| Crystal | Symmetry | Case | Functional | Remark | Electron work function [eV] |
|---|---|---|---|---|---|
| V2FePt3 | Cmmm | (010) surface, 5.7 Å film | r2SCAN+rVV10 | not the ground state | 4.94 |